First-principles data

| crystal | symmetry | method | result |
|---|---|---|---|
| Ac₂NSBr | C2/m, no. 12 | r2SCAN+rVV10 | computed least direct gap 2.16 eV; computed band gap with spin-orbit coupling 1.47 eV |
| Li₃Ba₂TaN₄ | C2/c, no. 15 | HSE06 | computed least direct gap 3.54 eV; computed band gap with spin-orbit coupling 3.41 eV; computed least direct gap with spin-orbit coupling 3.54 eV |
| CsYMnSe₃ | Cmcm, no. 63 | HSE06 | computed least direct gap 3.02 eV |
| Ca₂NiCoN₂ | Pmmm, no. 47 | HSE06 | computed least direct gap 0.82 eV |
| barium tetrafluoroborate (Ba(BF₄)₂) | C2/m, no. 12 | GW (G₀W₀@r2SCAN) | computed least direct gap 13.60 eV; quasiparticle weight at valence top 0.84; quasiparticle weight at conduction bottom 0.90; computed band gap with spin-orbit coupling 13.59 eV; computed least direct gap with spin-orbit coupling 13.60 eV |
| Sr2CdO2Cl2 | C2/m | HSE06 | computed least direct gap 5.04 eV; computed band gap with spin-orbit coupling 4.74 eV |
| C₂₂H₁₇N | C2, no. 5 | HSE06 | computed least direct gap 3.61 eV; computed band gap with spin-orbit coupling 3.60 eV |
| BaInIO₆ | P312, no. 149 | HSE06 | computed least direct gap 4.16 eV; computed band gap with spin-orbit coupling 4.12 eV; computed least direct gap with spin-orbit coupling 4.15 eV |